DFT results

Task: estimate the DFT (PBE) result for ordered NaTa₀.₅Nb₀.₅O₃ (space group R3) (-1.5% biaxial strain in the (0001) plane).
Answer: elastic strain energy 4.240 meV/atom and direction-averaged in-plane stress σip (positive for tension) -3.742 GPa